Calculated properties

Calculations on InVO2 (space group R-3m) with PET-OMat-S (machine-learned potential) yield a VRH shear modulus G of 36.91 GPa, a VRH Young's modulus of 100.1 GPa, an elastic constant C11 of 157.8 GPa, an elastic constant C12 of 111.1 GPa, an elastic constant C13 of 59.19 GPa and an elastic constant C33 of 280.3 GPa.
Calculations on TaZr2TiN4 (space group Pmm2, #25) with SevenNet-l3i5 (machine-learned potential) yield a VRH shear modulus G of 144.9 GPa, a VRH Young's modulus of 371.7 GPa, a Poisson's ratio (Voigt–Reuss–Hill average) of 0.282, a polycrystalline P-wave velocity of 7.404 km/s, a polycrystalline transverse sound velocity of 4.078 km/s and a θD^el of 606.0 K.
Calculations on CaSnAs2O8 (space group C2/m, #12) with GGA-PBEsol yield a VRH shear modulus G of 39.05 GPa, a VRH Young's modulus of 96.09 GPa, a Poisson's ratio (Voigt–Reuss–Hill average) of 0.231, a polycrystalline P-wave velocity of 5.008 km/s and a polycrystalline transverse sound velocity of 2.964 km/s.
With PET-OMAD-S (machine-learned potential), we obtain for CGeSi4 (space group Imm2, #44) a VRH shear modulus G of 59.69 GPa, a VRH Young's modulus of 151.4 GPa, a Poisson's ratio (Voigt–Reuss–Hill average) of 0.268, a theoretical Vickers hardness (Hv, empirical model) of 9.013 GPa, a polycrystalline P-wave velocity of 7.580 km/s and a polycrystalline transverse sound velocity of 4.267 km/s.
With GGA-PBEsol, we obtain for Fr2CaCl4 (space group I4/mmm, #139) a VRH shear modulus G of 8.56 GPa, a VRH Young's modulus of 22.41 GPa, an elastic constant C11 of 42.92 GPa, an elastic constant C12 of 7.09 GPa and an elastic constant C13 of 9.69 GPa.
Calculations on BaCa4O5 (space group C2/m, #12) with GGA-PBEsol yield a VRH shear modulus G of 60.53 GPa, a VRH Young's modulus of 150.8 GPa, a Poisson's ratio (Voigt–Reuss–Hill average) of 0.245, a polycrystalline P-wave velocity of 6.559 km/s and a polycrystalline transverse sound velocity of 3.810 km/s.
Calculations on Cd5S2SeTe2 (space group I-4m2, #119) with PET-OMat-S+D3(BJ) (machine-learned potential) yield a VRH shear modulus G of 14.20 GPa, a VRH Young's modulus of 38.82 GPa, an elastic constant C11 of 74.41 GPa, an elastic constant C12 of 29.79 GPa, an elastic constant C13 of 42.90 GPa and an elastic constant C33 of 57.12 GPa.
Calculations on Cd2YSnN (space group P4/mmm, #123) with PET-OMat-S (machine-learned potential) yield a VRH shear modulus G of 29.98 GPa, a VRH Young's modulus of 78.71 GPa, an elastic constant C11 of 91.88 GPa, an elastic constant C12 of 52.26 GPa, an elastic constant C13 of 47.71 GPa and an elastic constant C33 of 169.2 GPa.
Calculations on PtAl4Si (space group P4/mmm, #123) with PET-OMat-S (machine-learned potential) yield a VRH shear modulus G of 37.50 GPa, a VRH Young's modulus of 98.96 GPa, an elastic constant C11 of 151.8 GPa, an elastic constant C12 of 65.74 GPa, an elastic constant C13 of 69.61 GPa and an elastic constant C33 of 115.2 GPa.
With rVV10, we obtain for GeSiC3 (space group R-3m, #166) a VRH shear modulus G of 138.6 GPa, a VRH Young's modulus of 334.0 GPa, an elastic constant C11 of 363.9 GPa, an elastic constant C12 of 128.4 GPa and an elastic constant C13 of 55.66 GPa.
With SevenNet-l3i5+D3(BJ) (machine-learned potential), we obtain for CaLa2O4 (space group Fd-3m, #227) a VRH shear modulus G of 36.62 GPa, a VRH Young's modulus of 97.30 GPa, an elastic constant C11 of 137.0 GPa, an elastic constant C12 of 73.25 GPa, an elastic constant C44 of 40.17 GPa and a Poisson's ratio (Voigt–Reuss–Hill average) of 0.328.
With PET-OMat-S (machine-learned potential), we obtain for BaPd2 (space group P6/mmm, #191) a VRH shear modulus G of 23.14 GPa, a VRH Young's modulus of 60.66 GPa, an elastic constant C11 of 111.2 GPa, an elastic constant C12 of 62.93 GPa, an elastic constant C13 of 24.73 GPa and an elastic constant C33 of 66.36 GPa.
Calculations on MgZnSi2P4 (space group Cm, #8) with GGA-PBEsol yield a VRH shear modulus G of 38.21 GPa, a VRH Young's modulus of 98.96 GPa, a max. Γ phonon freq. (computed cell) of 501.6 cm⁻¹, an energy relative to the composition-weighted average of MgSiP2 and ZnSiP2 in their Cm forms of 12.88 meV per atom, a Poisson's ratio (Voigt–Reuss–Hill average) of 0.295 and a polycrystalline P-wave velocity of 6.816 km/s.
With MACE-MPA-0 (machine-learned potential), we obtain for MgPb2SnSeS3 (space group Pm, #6) a VRH shear modulus G of 18.22 GPa, a VRH Young's modulus of 47.63 GPa, a max. Γ phonon freq. (computed cell) of 238.8 cm⁻¹, an energy relative to the composition-weighted average of MgPb2SnS4 and MgPb2SnSe4 in their P2/m forms of -1.56 meV per atom, a Poisson's ratio (Voigt–Reuss–Hill average) of 0.307 and a polycrystalline P-wave velocity of 3.315 km/s.
With MACE-MPA-0 (machine-learned potential), we obtain for MgAl2SeSTe2 (space group P1, #1) a VRH shear modulus G of 17.28 GPa, a VRH Young's modulus of 44.42 GPa, a Poisson's ratio (Voigt–Reuss–Hill average) of 0.285, a polycrystalline P-wave velocity of 3.976 km/s, a polycrystalline transverse sound velocity of 2.180 km/s and a θD^el of 235.5 K.
Calculations on Ca4SeSF4 (space group C2/m, #12) with GGA-PBEsol yield a VRH shear modulus G of 38.75 GPa, a VRH Young's modulus of 97.71 GPa, a max. Γ phonon freq. (computed cell) of 319.0 cm⁻¹, an energy relative to the composition-weighted average of Ca2SF2 and Ca2SeF2 in their P-3m1 forms of 4.063 meV per atom, a Poisson's ratio (Voigt–Reuss–Hill average) of 0.261 and a polycrystalline P-wave velocity of 6.021 km/s.